Simulation summary

Task: estimate the GW (G0W0 from r2SCAN) result for Na2 O1 Pb1 Te1 (P4/mmm).
Answer: onset of strong absorption (10 per μm) 1.077 eV, reflectance at 589 nm 36.14 %, refractive index at 589 nm 3.709, extinction coefficient at 589 nm 1.029, refractive index at 193 nm 1.585 and extinction coefficient at 193 nm 1.268

Q: What does r2SCAN give for Se2 Sn1 Zn1 (Pmmn) (remark: doubtful)?
A: The onset of strong absorption (10 per μm) is 1.411 eV and the extinction coefficient at 589 nm is 2.070.

Task: estimate the r2SCAN result for BiTaO4 (C2).
Answer: onset of strong absorption (10 per μm) 3.994 eV, reflectance at 589 nm 16.93 %, refractive index at 589 nm 2.398, extinction coefficient at 589 nm 0.000, refractive index at 193 nm 1.978 and extinction coefficient at 193 nm 1.722

Task: estimate the evGW@r2SCAN result for YSeCl (F-43m) (on the lattice of LaSeCl).
Answer: onset of strong absorption (10 per μm) 4.965 eV, reflectance at 589 nm 13.87 %, refractive index at 589 nm 2.187, extinction coefficient at 589 nm 0.000, refractive index at 193 nm 2.383 and extinction coefficient at 193 nm 1.777

Q: What does PBEsol give for Ag1 Ga2 Na1 O4 (R-3m) (superlattice with a 1 + 1 repeat)?
A: The onset of strong absorption (10 per μm) is 2.958 eV, the reflectance at 589 nm is 18.97 %, the refractive index at 589 nm is 2.530, the extinction coefficient at 589 nm is 0.167, the refractive index at 193 nm is 1.617 and the extinction coefficient at 193 nm is 0.545.

Task: estimate the PBEsol result for Cl6 Na1 Rb2 Sc1 (Fm-3m) (at the lattice parameters of Rb2NaAlCl6).
Answer: onset of strong absorption (10 per μm) 4.305 eV, reflectance at 589 nm 9.510 %, refractive index at 589 nm 1.892, extinction coefficient at 589 nm 0.000, refractive index at 193 nm 1.916 and extinction coefficient at 193 nm 0.635

Q: What does HSE06 give for Cl1 La1 Se1 (F-43m)?
A: The onset of strong absorption (10 per μm) is 4.396 eV, the reflectance at 589 nm is 15.71 %, the refractive index at 589 nm is 2.313, the extinction coefficient at 589 nm is 0.000, the refractive index at 193 nm is 2.208 and the extinction coefficient at 193 nm is 1.583.

Task: estimate the WC result for KCaSb (P4/nmm).
Answer: onset of strong absorption (10 per μm) 2.006 eV, reflectance at 589 nm 33.52 %, refractive index at 589 nm 3.638, extinction coefficient at 589 nm 0.615, refractive index at 193 nm 1.003 and extinction coefficient at 193 nm 1.306

Q: What does revM06 give for Ba2 Mg1 Se3 (Immm)?
A: The onset of strong absorption (10 per μm) is 4.738 eV, the reflectance at 589 nm is 13.68 %, the refractive index at 589 nm is 2.174, the extinction coefficient at 589 nm is 0.000, the refractive index at 193 nm is 2.463 and the extinction coefficient at 193 nm is 1.008.

Q: What does r2SCAN give for I1 O3 Rb1 (Pmn21)?
A: The onset of strong absorption (10 per μm) is 3.826 eV, the reflectance at 589 nm is 11.29 %, the refractive index at 589 nm is 2.012, the extinction coefficient at 589 nm is 0.000, the refractive index at 193 nm is 1.786 and the extinction coefficient at 193 nm is 0.761.

Task: estimate the MS0 result for Rb2CsIrO6 (Fm-3m).
Answer: onset of strong absorption (10 per μm) 1.643 eV, reflectance at 589 nm 62.69 %, refractive index at 589 nm 2.149, extinction coefficient at 589 nm 3.623, refractive index at 193 nm 2.675 and extinction coefficient at 193 nm 0.229

Task: estimate the HSE06 result for Ca2 Hf1 S4 (I4/mmm).
Answer: onset of strong absorption (10 per μm) 2.874 eV, reflectance at 589 nm 21.71 %, refractive index at 589 nm 2.744, extinction coefficient at 589 nm 0.015, refractive index at 193 nm 2.080 and extinction coefficient at 193 nm 1.464

Q: What does LDA give for Ca1 Mg2 N1 Sb1 (P4/mmm)?
A: The onset of strong absorption (10 per μm) is 1.178 eV, the reflectance at 589 nm is 38.58 %, the refractive index at 589 nm is 4.044, the extinction coefficient at 589 nm is 0.947, the refractive index at 193 nm is 1.256 and the extinction coefficient at 193 nm is 2.121.

Task: estimate the B1WC result for K2 Na2 S1 Se1 (P4mm).
Answer: onset of strong absorption (10 per μm) 4.199 eV, reflectance at 589 nm 10.48 %, refractive index at 589 nm 1.957, extinction coefficient at 589 nm 0.000, refractive index at 193 nm 1.913 and extinction coefficient at 193 nm 1.234

Task: estimate the HSE06 result for Ca1 Mg2 N1 P1 (P4/mmm).
Answer: onset of strong absorption (10 per μm) 2.410 eV, reflectance at 589 nm 26.73 %, refractive index at 589 nm 3.106, extinction coefficient at 589 nm 0.316, refractive index at 193 nm 1.694 and extinction coefficient at 193 nm 2.186

Task: estimate the WC result for KSrSb (P4/nmm) (on the lattice of KCaSb).
Answer: onset of strong absorption (10 per μm) 1.980 eV, reflectance at 589 nm 31.98 %, refractive index at 589 nm 3.485, extinction coefficient at 589 nm 0.616, refractive index at 193 nm 0.978 and extinction coefficient at 193 nm 0.971

Task: estimate the CAM-B3LYP result for Li1 N1 Se1 Sr2 (P4/mmm).
Answer: onset of strong absorption (10 per μm) 5.557 eV, reflectance at 589 nm 11.79 %, refractive index at 589 nm 2.046, extinction coefficient at 589 nm 0.000, refractive index at 193 nm 2.629 and extinction coefficient at 193 nm 0.614

Q: What does MS0 give for Ag2 Pb1 Se2 (I4/mmm)?
A: The onset of strong absorption (10 per μm) is 1.008 eV, the reflectance at 589 nm is 43.07 %, the refractive index at 589 nm is 3.688, the extinction coefficient at 589 nm is 1.983, the refractive index at 193 nm is 1.743 and the extinction coefficient at 193 nm is 1.727.

Q: What does mBJ give for Bi1 Ca1 I1 O2 (I4mm)?
A: The onset of strong absorption (10 per μm) is 3.577 eV, the reflectance at 589 nm is 14.94 %, the refractive index at 589 nm is 2.260, the extinction coefficient at 589 nm is 0.000, the refractive index at 193 nm is 2.613 and the extinction coefficient at 193 nm is 1.530.

Task: estimate the HSE06 result for Br1 Ga1 O4 Sb2 (P4/mmm) (at the lattice parameters of InSb2O4Br).
Answer: onset of strong absorption (10 per μm) 3.653 eV, reflectance at 589 nm 17.44 %, refractive index at 589 nm 2.434, extinction coefficient at 589 nm 0.000, refractive index at 193 nm 2.712 and extinction coefficient at 193 nm 2.033

Task: estimate the r2SCAN result for ordered Mg0.25Zn0.75O (I4/mmm).
Answer: onset of strong absorption (10 per μm) 3.969 eV, reflectance at 589 nm 12.28 %, refractive index at 589 nm 2.079, extinction coefficient at 589 nm 0.000, refractive index at 193 nm 2.315 and extinction coefficient at 193 nm 0.743

Task: estimate the DD-RSH-CAM result for Al1 Mg2 Nb1 O6 (Fm-3m).
Answer: onset of strong absorption (10 per μm) 5.521 eV, reflectance at 589 nm 11.15 %, refractive index at 589 nm 2.003, extinction coefficient at 589 nm 0.000, refractive index at 193 nm 3.178 and extinction coefficient at 193 nm 1.128

Q: What does DD-RSH-CAM give for As1 Li1 Sr1 (P63/mmc)?
A: The onset of strong absorption (10 per μm) is 2.777 eV, the reflectance at 589 nm is 28.39 %, the refractive index at 589 nm is 3.274, the extinction coefficient at 589 nm is 0.139, the refractive index at 193 nm is 1.749 and the extinction coefficient at 193 nm is 1.895.

Q: What does DD-RSH-CAM give for NaO (P42/mnm)?
A: The onset of strong absorption (10 per μm) is 7.538 eV, the reflectance at 589 nm is 2.552 %, the refractive index at 589 nm is 1.380, the extinction coefficient at 589 nm is 0.000, the refractive index at 193 nm is 1.481 and the extinction coefficient at 193 nm is 0.000.